[rev-vdW-DF2] parallel bilayer of CdI2-type PbCl2 on InSe in AbbA BcA stacking, stacking listed bottom to top, anions in uppercase, layers strained to a common in-plane lattice constant (remark: not checked against measurements): energy of the valence band top measured from the vacuum level above = -5.982 eV, conduction band minimum relative to the top vacuum level = -4.751 eV
[optB86b-vdW] trilayer WSe2–MoSe2–WSe2 stacked AbA–BcB–CbC from the bottom up, stacking listed bottom to top, anions in uppercase, layers strained to a common in-plane lattice constant (remark: not checked against measurements): energy of the valence band top measured from the vacuum level above = -5.174 eV, conduction band minimum relative to the top vacuum level = -4.063 eV
[DFT-LDA] Janus MoSSe monolayer (Se-Mo-S, S facing up) on a single MoSe2 layer in AbA CbC registry, stacking listed bottom to top, anions in uppercase, layers strained to a common in-plane lattice constant (remark: not checked against measurements): energy of the valence band top measured from the vacuum level above = -6.095 eV, conduction band minimum relative to the top vacuum level = -4.828 eV
[HSE06 on r²SCAN+rVV10 geometries] a stack of MoS2, MoS2 and WS2 (bottom to top) in AbA CaC BcB stacking, sites lettered from the bottom, anions in capitals, strained to a common lattice (remark: not checked against measurements): zone-center VBM energy with the top-side vacuum level set to zero = -5.708 eV, projected weight of the highest-energy valence band state on layer 1 from the bottom = 18 %, projected weight of the highest-energy valence band state on layer 2 from the bottom = 52 %, projected weight of the highest-energy valence band state on layer 3 from the bottom = 30 %, EC(K) − E_vac,top = -4.153 eV, layer 1 character of the conduction-band minimum (bottom layer = 1) = 0.00 %
[HSE06 on r²SCAN+rVV10 geometries] a 5-layer stack of BN in Ab Bc Ab Ca Ac stacking, sites lettered from the bottom, anions in capitals (remark: not checked against measurements): highest valence-band energy minus the top-side vacuum energy, at 0.95 of the way from the Γ point to the K point = -6.626 eV, projected weight of the highest-energy valence band state on layer 1 from the bottom = 0.00 %, projected weight of the highest-energy valence band state on layer 2 from the bottom = 0.00 %, projected weight of the highest-energy valence band state on layer 3 from the bottom = 1 %, projected weight of the highest-energy valence band state on layer 4 from the bottom = 38 %, projected weight of the highest-energy valence band state on layer 5 from the bottom = 61 %
[r²SCAN+rVV10] SnS-structured monolayer GeSe, εxx = εyy = -4%, geometry optimized from a polar structure (remark: not checked against measurements): valence band maximum relative to the vacuum above (at 0.80 of the way from Γ to X) = -4.330 eV, EC − E_vac,top at 0.80 of the Γ→Y path = -3.506 eV
[DFT-LDA] GaSe (3 ML, AbbA BccB CaaC stacking), stacking listed bottom to top, anions in uppercase (remark: not checked against measurements): energy of the valence band top measured from the vacuum level above = -5.449 eV, conduction band minimum relative to the top vacuum level = -4.128 eV
[DFT-LDA] 4-layer stack of H-MoTe2 in AbA CaC AbA BcB stacking, stacking listed bottom to top, anions in uppercase (remark: not checked against measurements): energy of the valence band top measured from the vacuum level above = -5.074 eV, conduction band minimum relative to the top vacuum level = -4.291 eV